Relaxed structures from a DFT study of a free-standing 4.09 nm thick (110) film of WSi2 (I4/mmm); 18 atomic layers

They can include metastable forms, forms that only their symmetry keeps from distorting, and reference structures, such as a clean host or a free molecule. Many lattices were held, and may come from another functional.

A film (36 Si and 18 W atoms), relaxed in PBEsol:
54
Lattice="4.5148 0 0 2.227 3.9273 0 0 0 53.6" pbc="T T F"
Si 1.089 0.634 7.487
Si 5.653 3.293 7.487
W 3.371 1.964 7.634
W 0 0 9.825
Si 2.256 1.314 9.763
Si 4.486 2.613 9.763
Si 1.121 0.653 12.044
Si 5.62 3.274 12.044
W 3.371 1.964 12.067
W 0 0 14.326
Si 2.254 1.313 14.311
Si 4.488 2.614 14.311
Si 1.116 0.65 16.58
W 3.371 1.964 16.589
Si 5.626 3.277 16.58
Si 2.255 1.314 18.849
Si 4.487 2.614 18.849
W 0 0 18.857
Si 1.116 0.65 21.12
W 3.371 1.964 21.126
Si 5.626 3.277 21.12
W 0 0 23.396
Si 2.255 1.314 23.392
Si 4.486 2.613 23.392
Si 1.115 0.65 25.664
W 3.371 1.964 25.665
Si 5.626 3.278 25.664
W 0 0 27.935
Si 2.255 1.314 27.936
Si 4.486 2.613 27.936
Si 1.116 0.65 30.208
W 3.371 1.964 30.204
Si 5.626 3.277 30.208
W 0 0 32.474
Si 2.255 1.314 32.48
Si 4.487 2.614 32.48
W 3.371 1.964 34.743
Si 1.116 0.65 34.751
Si 5.626 3.277 34.751
W 0 0 37.011
Si 2.255 1.313 37.02
Si 4.487 2.614 37.02
Si 1.117 0.651 39.289
W 3.371 1.964 39.274
Si 5.625 3.277 39.289
W 0 0 41.533
Si 2.25 1.31 41.556
Si 4.492 2.617 41.556
Si 1.115 0.65 43.837
W 3.371 1.964 43.775
Si 5.627 3.278 43.837
W 0 0 45.966
Si 2.282 1.33 46.113
Si 4.459 2.598 46.113

A film (36 Si and 18 W atoms), relaxed in r2SCAN:
54
Lattice="4.5148 0 0 2.227 3.9273 0 0 0 53.6" pbc="T T F"
Si 1.089 0.635 7.473
Si 5.653 3.293 7.473
W 3.371 1.964 7.623
W 0 0 9.807
Si 2.254 1.313 9.752
Si 4.488 2.614 9.752
Si 1.121 0.653 12.04
Si 5.621 3.275 12.04
W 3.371 1.964 12.057
W 0 0 14.322
Si 2.254 1.313 14.313
Si 4.488 2.614 14.313
Si 1.116 0.65 16.586
W 3.371 1.964 16.591
Si 5.626 3.277 16.586
W 0 0 18.861
Si 2.257 1.315 18.857
Si 4.485 2.613 18.857
Si 1.114 0.649 21.127
W 3.371 1.964 21.13
Si 5.628 3.278 21.127
W 0 0 23.399
Si 2.257 1.315 23.397
Si 4.485 2.613 23.397
Si 1.114 0.649 25.666
W 3.371 1.964 25.667
Si 5.628 3.278 25.666
W 0 0 27.933
Si 2.257 1.315 27.934
Si 4.485 2.613 27.934
Si 1.114 0.649 30.203
W 3.371 1.964 30.201
Si 5.628 3.278 30.203
W 0 0 32.47
Si 2.257 1.315 32.473
Si 4.485 2.613 32.473
Si 1.114 0.649 34.743
W 3.371 1.964 34.739
Si 5.628 3.278 34.743
W 0 0 37.009
Si 2.255 1.314 37.014
Si 4.486 2.613 37.014
Si 1.117 0.651 39.287
W 3.371 1.964 39.278
Si 5.625 3.277 39.287
W 0 0 41.543
Si 2.25 1.311 41.56
Si 4.491 2.616 41.56
Si 1.117 0.651 43.848
W 3.371 1.964 43.793
Si 5.625 3.277 43.848
W 0 0 45.977
Si 2.282 1.329 46.127
Si 4.46 2.598 46.127
